formula & space group & case & theory & remark & result \\
\hline
ligand dissociation AlH2(acac)* → acac* + AlH2* on the (111) facet of Pt & - & acac: acetylacetonate & r2SCAN+rVV10//rev-vdW-DF2 & the same calculation in rev-vdW-DF2 missed its lab check; the path may rise further; only an estimate, as no saddle converged; further bonds break past the saddle & transition-state energy relative to the adsorbed reactant 0.08 eV; transition-state energy referenced to the vapour-phase reactant -0.54 eV \\
HfZrO4 & No. 7 & nitrogen incorporated on the oxygen sublattice, on the O sublattice with 2 Hf and 1 Zr neighbours, average bond length 2.11 Å, total magnetization 1 μB for q = +2 and 0 μB for q = +1, in a metastable structure at q = +2 & r2SCAN + one-dimensional multiphonon theory with HSE06 coupling & other routes probably dominate; such values missed their lab check badly, and real capture can be far faster & electron capture cross section by direct multiphonon emission at 300 K for the defect in charge state +2 2.4e-24 cm² \\
β-Ga2O3 & C2/m & Mg on Ga's site next to N on O's site, charge +3, spin 1/2, on the O site with 3 Ga at a mean 1.91 Å and the Ga site with 6 O at a mean 2.00 Å, about C1 symmetry, nucleus: O with 1 N at 1.34 Å and 2 Ga at 2.03 to 2.25 Å, 1.34 Å from the atom with the most spin & r2SCAN on HSE06 geometries & in a test radical the isotropic part was over 25% off the all-electron value & isotropic ¹⁷O hyperfine constant A_iso -24.2 MHz; axial component of the ¹⁷O hyperfine tensor, (A∥ − A_iso)/2 -26.2 MHz \\
zinc-blende GaSb & F-43m & Cu on Ga's site, net spin 1 μB at charge -1 and 0 μB at charge -2 & HISS & depends on the cell's size & generalized coordinate change ΔQ, charge states -1/-2 1.66 amu^½ Å; max. atomic displacement, -1/-2 0.05 angstrom \\